Q: What does DFT (PBEsol) give for a neutral tungsten antisite on the bromine site in WK2Cl4Br2 (space group No. 87) (periodic cell with 36 atoms) (remark: doubtful: a missing or small moment may come from starting with too little spin, or none)?
A: The density of states within about 0.4 eV of the Fermi energy is 0.638 states/eV per atom.

Task: estimate the HSE06 hybrid DFT result for P substituting for O in Sc3InO (space group R-3m) (1 in 7).
Answer: density of states within about 0.4 eV of the Fermi energy 0.557 states/eV per atom

Task: estimate the r²SCAN+SOC result for a neutral antimony vacancy in YLaSbO2 (space group No. 107) (periodic cell with 25 atoms) (remark: doubtful: the cell's symmetry or starting geometry may have kept it from a lower structure).
Answer: density of states within about 0.4 eV of the Fermi energy 0.211 states/eV per atom

Task: estimate the DFT (PBEsol) result for a neutral O interstitial in Hf8CN5 (space group Cm) (28-atom cell).
Answer: density of states within about 0.4 eV of the Fermi energy 0.401 states/eV per atom

Q: What does DFT-LDA give for LaGeI (space group No. 164)?
A: The density of states within about 0.4 eV of the Fermi energy is 0.292 states/eV per atom.

Task: estimate the r2SCAN meta-GGA result for RaMn2Bi2 (space group I4/mmm) (remark: doubtful: the average over energy may be far from the value at the Fermi level itself, and can even change the other way).
Answer: density of states within about 0.4 eV of the Fermi energy 0.066 states/eV per atom

Q: What does HSE06 hybrid DFT give for a neutral niobium vacancy (site 2 of 2) in ordered Hf0.5Ti0.5NbO4 (space group No. 6) (periodic cell with 24 atoms)?
A: The density of states within about 0.4 eV of the Fermi energy is 0.360 states/eV per atom.

Task: estimate the MGGAC result for Ga6Nd (space group No. 125).
Answer: density of states within about 0.4 eV of the Fermi energy 0.581 states/eV per atom, electron spin polarization in an energy window around EF 59.05 % and maximum spin magnetic moment on a single atom 3.155 Bohr magnetons

Task: estimate the PBEsol+SOC result for Bi2NdO4I (space group No. 123).
Answer: density of states within about 0.4 eV of the Fermi energy 0.618 states/eV per atom, maximum spin magnetic moment on a single atom 2.756 Bohr magnetons and highest atom-resolved orbital moment mL in absolute value 1.835 Bohr magnetons

Task: estimate the r2SCAN meta-GGA result for Ni7Ca3Si2 (space group No. 12).
Answer: density of states within about 0.4 eV of the Fermi energy 0.531 states/eV per atom

Q: What does r²SCAN-L give for a neutral vanadium antisite on the tantalum site in V4TaZr (space group No. 216) (periodic cell with 24 atoms)?
A: The density of states within about 0.4 eV of the Fermi energy is 1.772 states/eV per atom.

Q: What does HSE06 hybrid DFT give for a neutral hafnium vacancy in ordered Hf0.5Zr0.5PdCuAl (space group No. 115) (periodic cell with 32 atoms)?
A: The density of states within about 0.4 eV of the Fermi energy is 0.365 states/eV per atom.

Q: What does r²SCAN+rVV10 give for MnTi2Te6 (space group No. 164)?
A: The density of states within about 0.4 eV of the Fermi energy is 0.467 states/eV per atom, the electron spin polarization in an energy window around EF is 31.61 % and the maximum spin magnetic moment on a single atom is 3.556 Bohr magnetons.

Task: estimate the HSE06 hybrid DFT result for a substitutional tin impurity at the gallium site (site 4 of 6) in AlGa3N3As (space group No. 6) (1 out of 12).
Answer: density of states within about 0.4 eV of the Fermi energy 0.040 states/eV per atom

Q: What does HSE06 hybrid DFT give for a neutral molybdenum vacancy (site 3 of 3) in Al4Mo9Nb3 (space group No. 115) (periodic cell with 32 atoms)?
A: The density of states within about 0.4 eV of the Fermi energy is 0.432 states/eV per atom.

Q: What does SCAN give for Co4TiMg3 (space group No. 123)?
A: The density of states within about 0.4 eV of the Fermi energy is 0.709 states/eV per atom.

Task: estimate the r2SCAN meta-GGA result for MnPtCu2 (space group I-4m2).
Answer: density of states within about 0.4 eV of the Fermi energy 0.268 states/eV per atom and maximum spin magnetic moment on a single atom 4.023 Bohr magnetons

Q: What does r2SCAN meta-GGA give for a neutral arsenic vacancy in FeMnBaAs2 (space group No. 119) (periodic cell with 25 atoms) (remark: doubtful)?
A: The density of states within about 0.4 eV of the Fermi energy is 0.573 states/eV per atom, the electron spin polarization in an energy window around EF is -14.72 % and the total spin magnetic moment of the cell is 36.92 Bohr magnetons.

Task: estimate the HSE06 hybrid DFT result for Li substituting for Ag in Au2Ag (space group I4/mmm) (1 in 9).
Answer: density of states within about 0.4 eV of the Fermi energy 0.238 states/eV per atom

Task: estimate the r²SCAN+rVV10 result for Sc3Hf3MnTe2 (space group P-62m).
Answer: density of states within about 0.4 eV of the Fermi energy 0.724 states/eV per atom, electron spin polarization in an energy window around EF 6.46 % and maximum spin magnetic moment on a single atom 2.733 Bohr magnetons

Q: What does DFT (PBEsol) give for a neutral He interstitial in CuIn (space group I4/m) (24-atom cell)?
A: The density of states within about 0.4 eV of the Fermi energy is 0.353 states/eV per atom.

Task: estimate the r2SCAN meta-GGA result for a neutral native germanium interstitial in Rh6BaGe4 (space group No. 187) (periodic cell with 33 atoms).
Answer: density of states within about 0.4 eV of the Fermi energy 0.377 states/eV per atom

Task: estimate the r²SCAN+SOC result for tungsten at a substitutional site in Zr (space group No. 225) (1 out of 27).
Answer: density of states within about 0.4 eV of the Fermi energy 1.406 states/eV per atom

Q: What does HISS give for GaMo2C MAX phase?
A: The density of states within about 0.4 eV of the Fermi energy is 0.413 states/eV per atom.